First-principles data

compound  space group  system  experimental value  theory  remark  result
rhombohedral P₂Ru₃Ti₂  R3m  -  -  PBEsol  doubtful  relative permittivity ε_r (electronic contribution, averaged over directions) 27.28; long-wavelength refractive index n_∞ averaged over polarisation directions 5.223
orthorhombic BeSe₃Te₂Zn₄  Imm2  -1.5% uniaxial strain parallel to [010]  -  PBEsol  doubtful  relative permittivity ε_r (electronic contribution, averaged over directions) 7.865; long-wavelength refractive index n_∞ averaged over polarisation directions 2.804
monoclinic BrFrI₂Rb₂  Cm  -  -  r2SCAN  -  relative permittivity ε_r (electronic contribution, averaged over directions) 2.615; long-wavelength refractive index n_∞ averaged over polarisation directions 1.617
tetragonal AgBiBr₅ClFr₂  I4mm  -  -  r2SCAN  -  relative permittivity ε_r (electronic contribution, averaged over directions) 4.405; long-wavelength refractive index n_∞ averaged over polarisation directions 2.099
tetragonal GaPt₂SbZr₂  I4̄2d  +0.8% uniaxial strain parallel to [110]  -  r2SCAN  doubtful  relative permittivity ε_r (electronic contribution, averaged over directions) 16.16; long-wavelength refractive index n_∞ averaged over polarisation directions 4.020
monoclinic Cu₄SSe₇Si₂Zn₂  Pm  -  -  PBEsol  doubtful  relative permittivity ε_r (electronic contribution, averaged over directions) 9.360; long-wavelength refractive index n_∞ averaged over polarisation directions 3.059
monoclinic BiLaO₄  C2/c  -  -  PBEsol  doubtful  relative permittivity ε_r (electronic contribution, averaged over directions) 5.794; long-wavelength refractive index n_∞ averaged over polarisation directions 2.407
tetragonal Br₂Cs₂ORb₂  I4/mmm  -  -  r2SCAN+D3(BJ)-ATM  -  relative permittivity ε_r (electronic contribution, averaged over directions) 2.680; long-wavelength refractive index n_∞ averaged over polarisation directions 1.637
scheelite-type SrMoO4  I41/a  -  refractive index 1.94 (scheelite, single crystal)  PBEsol  -  relative permittivity ε_r (electronic contribution, averaged over directions) 3.746; long-wavelength refractive index n_∞ averaged over polarisation directions 1.935; birefringence (n_e − n_o) 0.008
rhombohedral Cd₄MgS₂Se₃  R3m  -  -  r2SCAN  doubtful  relative permittivity ε_r (electronic contribution, averaged over directions) 5.661; long-wavelength refractive index n_∞ averaged over polarisation directions 2.379
cubic BeS₄Zn₃  P4̄3m  -  -  r2SCAN  -  relative permittivity ε_r (electronic contribution, averaged over directions) 5.317; long-wavelength refractive index n_∞ averaged over polarisation directions 2.306; birefringence (n_e − n_o) 0.000
cubic CaGeMg  F4̄3m  -  -  PBEsol  doubtful  relative permittivity ε_r (electronic contribution, averaged over directions) 13.41; lattice thermal conductivity (κ_xx + κ_yy + κ_zz)/3 at 300 K 5.105 W/mK; directionally averaged lattice thermal conductivity at 300 K without isotope scattering 5.252 W/mK; long-wavelength refractive index n_∞ averaged over polarisation directions 3.663